Simulation summary

* bare Ru(0001) versus hydroxylated rutile SnO2(110), with 4.7 terminal OH and 4.7 bridging OH per nm², initial uptake of RuO4 with no inhibitor, under 10 Pa of precursor: transition-state theory on r2SCAN+rVV10 (no better than guessing on published processes) (remark: this method missed its lab check on sticking probabilities; first steps on ideal surfaces, not a film's selectivity; the limits are for a further step that takes 1 s or no time; this approach missed its lab check on selectivity; uptake on Ru(0001) may be too high) lower bound on log10 of the ratio of uptake rates, Ru(0001) to SnO2, at 150 °C 11.4, lower bound on log10 of the ratio of uptake rates, Ru(0001) to SnO2, at 250 °C 10.1, lower bound on log10 of the ratio of uptake rates, Ru(0001) to SnO2, at 350 °C 9.1, upper limit of log10(R_Ru(0001)/R_SnO2) for uptake at 150 °C 24.2, upper limit of log10(R_Ru(0001)/R_SnO2) for uptake at 250 °C 22.8, upper limit of log10(R_Ru(0001)/R_SnO2) for uptake at 350 °C 21.9